Simulation summary

wet-etch step in which aqueous HF$_{2}$⁻ breaks the Zr-O bond of the ZrO$_{2}$ cluster model Zr(OH)$_{2}$F-OZr(OH)$_{3}$, 3 additional explicit H₂O, etchant at 1 mol L⁻¹, path starting with binding of the new group at the metal center by ωB97M-V/C-PCM//B3LYP-D4 (remark: this method missed its lab check; the metal has fewer neighbors than in many solids, so may react far more easily than its film; the metal may hold too few waters; ωB97M-V's barriers on metals are below measured ones; forms with a further bridge, which can be much lower, were left out) → Gibbs free energy barrier at 25 °C (largest rise from the reactants or any preceding minimum) 70.4 kJ mol⁻¹, lg(k/s⁻¹) per bond from Eyring theory at 25 °C and c(etchant) = 1 mol/L 0.5